AgCu5 in No. 65, Au-on-Cu substitution (site 2 of 3), 1 out of 30
functional: WC
near-Fermi-level density of states (DOS, window half-width ≈ 0.4 eV): 0.285 states/eV per atom

Pd3Au4Cu in No. 12, (010) face, t_film = 4.0 Å
functional: HSE06
remark: doubtful: it includes the strain energy of another functional's geometry
surface energy σ: 1.27 J m⁻²

MoPO5 in No. 85, N-on-O substitution (1-fold site), with 10% nitrogen
functional: r2SCAN
total spin moment per cell: 1 Bohr magnetons
highest spin magnetic moment among all atomic sites: 0.850 Bohr magnetons

ordered Si0.5Ge0.5 in No. 146, neutral vacant Ge site (site 1 of 4), 48-site supercell
functional: PBEsol
remark: doubtful
total spin moment per cell: 0.178 Bohr magnetons
highest spin magnetic moment among all atomic sites: 0.014 Bohr magnetons

BaCa2Br6 in No. 162, (11-20) face, t_film = 14.7 Å
functional: WC
electron affinity (EA): 2.59 eV

ZnSnO3 in No. 30, (010) face, t_film = 15.6 Å
functional: PBEsol
ionisation energy: 5.99 eV

Y6NiSi2 in P-62m
functional: PBEsol
volume per atom: 23.6 A^3/atom

LaYSeS in No. 160, neutral vacant Y site, 28-site supercell
functional: N12-SX
near-Fermi-level density of states (DOS, window half-width ≈ 0.4 eV): 0.315 states/eV per atom